Nb on Al's site in alpha-Al2O3 (R-3c) (charge 0, spin 1, about C3 symmetry, nucleus: Al with 6 O at 1.82 to 1.99 Å, 3.24 Å from the atom with the most spin, mean of 3 alike) was studied in PBEsol on HSE06 geometries, where its ²⁷Al CQ equals -3.37 MHz and its Voronoi atomic spin population ρ equals 0.006 electrons.

Within r²SCAN on HSE06 geometries, the (Zr(Al) + Zr(Al)) complex in wurtzite aluminum nitride (charge +1, spin 1/2, about Cs symmetry, nucleus: Al with 4 N at 1.86 to 1.91 Å, 3.11 Å from the atom with the most spin) is found to have a ²⁷Al CQ of -3.46 MHz and a Voronoi atomic spin population ρ of 0.058 electrons.